Calculated properties

When Ge at infinite dilution in hafnium aluminum carbide (Hf3Al3C5) in P63/mmc is calculated with r²SCAN, the enthalpy of solution of Ge substituting for C is 1.97 eV, the solution energy of Ge on the C site at saturation is 1.97 eV and the relaxation volume of Ge on the C site is 14.7 Å3. When Ge at infinite dilution in niobium carbide (Nb2C) in P-3m1 is calculated with r²SCAN, the enthalpy of solution of Ge substituting for C is 2.29 eV, the solution energy of Ge on the C site at saturation is 3.82 eV and the relaxation volume of Ge on the C site is 12.0 Å3.